DFT results

* Ni3Sb (I4/mmm), neutral Sb vacancy, 32-atom cell: r2SCAN meta-GGA electronic DOS in a window of about ±0.4 eV centered on the Fermi energy 1.121 states/eV per atom
* Zr3Pd2Zn7 (C2/m), neutral Pd vacancy, 36-atom cell, from the pure elements: DFT (PBEsol) formation enthalpy 1.91 eV
* Zr<sub>4</sub>GaGeC<sub>2</sub> (P-6m2, #187): optB88-vdW electronic DOS in a window of about ±0.4 eV centered on the Fermi energy 0.346 states/eV per atom
* 1T-Li<sub>2</sub>NiO<sub>2</sub>, (0001) facet, 14.8 Å thick: HSE12s magnetic moment 0.40 Bohr magnetons per atom